Calculations on a two-dimensional crystal of V3Te2 [#139] (1 monolayer) with DFT (LDA) yield a work function φ of 4.12 eV.
Calculations on InPd2Ti(10-10) [#194] (3.8 Å thick layer) with DFT (LDA) yield a work function φ of 4.63 eV.
Calculations on GaZn2Ag(110) [#123] (9.6 Å thick layer) with HISS (remark: doubtful) yield a work function φ of 4.28 eV.
With TASK, we obtain for CuHf2Ge2(100) [#12] (8.9 Å thick layer) a work function φ of 3.79 eV.
With BLYP, we obtain for Al2Cu3Au(001) [#141] (23.0 Å thick layer) a work function φ of 3.95 eV.
With DFT-HSE06, we obtain for the (100) surface of CaAu4Cd2 [I4/mmm] (10.6 Å film) a work function φ of 4.47 eV.
Calculations on InZn2AgSr(100) [#44] (8.7 Å thick layer) with DFT-r2SCAN yield a work function φ of 3.42 eV.
With DFT-HSE06, we obtain for AlGa2Au3(001) [#59] (15.7 Å thick layer) a work function φ of 4.17 eV.
With DFT-r2SCAN, we obtain for GaCoSc2(110) [#225] (4.5 Å thick layer) (remark: not the ground state) a work function φ of 3.39 eV.
Calculations on AuLa2Ge(110) [#225] (10.5 Å thick layer) with DFT-r2SCAN yield a work function φ of 2.90 eV.
With DFT-PBEsol, we obtain for RhSr6Sb2(10-10) [#189] (7.5 Å thick layer) a work function φ of 2.63 eV.
With DFT-PBEsol, we obtain for the (110) surface of YScIrNi [F-43m] (6.9 Å film) a work function φ of 3.63 eV.
With rev-vdW-DF2, we obtain for the (100) surface of Ca2Pd2Bi [P4/mbm] (3.9 Å film) a work function φ of 3.16 eV.
With TM, we obtain for PdBaAs(11-20) [#187] (6.5 Å thick layer) a work function φ of 3.05 eV.
With DFT-PBEsol, we obtain for CSi7(100) [#12] (11.2 Å thick layer) a work function φ of 4.46 eV.
With DFT-HSE06, we obtain for Zr2BTe(11-20) [#194] (7.2 Å thick layer) a work function φ of 3.56 eV.